DFT results

compound & space group & system & theory & remark & result & experiment \\
\hline
chalcopyrite AgAlSe2 & I-42d & Sc substituting for Al, 1 in 10 & DFT (PBEsol) & - & computed largest spacing between adjacent energy levels near the Fermi level 1.196 eV; computed occupied-unoccupied gap 1.196 eV & undoped AgAlSe2 (chalcopyrite, I-42d): band gap = 2.55 eV \\
Sr3Sn2O7 & Cmcm & - & HSE06 hybrid DFT & - & computed largest spacing between adjacent energy levels near the Fermi level 4.091 eV; computed occupied-unoccupied gap 4.091 eV & - \\
TlSe-type GaInTe2 & - & - & HSE06 hybrid DFT & - & computed largest spacing between adjacent energy levels near the Fermi level 0.222 eV; computed occupied-unoccupied gap 0.222 eV & - \\
monoclinic S4SnZr & #4 & - & evGW0@r2SCAN & - & computed largest spacing between adjacent energy levels near the Fermi level 1.620 eV; computed occupied-unoccupied gap 1.620 eV & - \\
trigonal AlGa2In5N8 & #156 & - & HSE06 hybrid DFT & - & computed largest spacing between adjacent energy levels near the Fermi level 1.242 eV; computed occupied-unoccupied gap 1.242 eV & - \\
rhombohedral BiCaO3 & #146 & - & HSE12s & - & computed largest spacing between adjacent energy levels near the Fermi level 3.570 eV; computed occupied-unoccupied gap 3.570 eV & - \\
chalcopyrite copper aluminum disulfide & - & iridium substitutional on aluminum, 1 in 8 & DFT (PBEsol) & - & computed largest spacing between adjacent energy levels near the Fermi level 0.543 eV; computed occupied-unoccupied gap 0.000 eV & undoped CuAlS2 (chalcopyrite, I-42d): band gap = 3.5 eV (direct) \\
rhombohedral GeHfO3 & #160 & vanadium substitutional on hafnium, 1 in 9 & GAM & - & computed largest spacing between adjacent energy levels near the Fermi level 1.320 eV; computed occupied-unoccupied gap 0.283 eV & - \\
trigonal N7Nb2Ta3V2 & #156 & - & LC-ωPBE & doubtful & computed largest spacing between adjacent energy levels near the Fermi level 1.176 eV; computed occupied-unoccupied gap 1.176 eV & - \\
monoclinic Cd2Mg2SeTe3 & #5 & iodine substitutional on tellurium (site 2 of 3), 1 in 12 & HSE06 hybrid DFT & - & computed largest spacing between adjacent energy levels near the Fermi level 1.956 eV; computed occupied-unoccupied gap 0.000 eV & - \\
monoclinic BGaIn2P4 & #6 & neutral gallium-on-indium antisite (site 1 of 2), 32-atom cell & HSE06 hybrid DFT & - & computed largest spacing between adjacent energy levels near the Fermi level 0.965 eV; computed occupied-unoccupied gap 0.965 eV & - \\
FeCl4 & Cmmm & neutral Cl vacancy (1-fold site), 40-atom cell & HSE06 hybrid DFT & - & computed largest spacing between adjacent energy levels near the Fermi level 0.779 eV; computed occupied-unoccupied gap 0.779 eV; cell spin magnetic moment 3 μB; highest spin moment of any atom 4.011 μB & - \\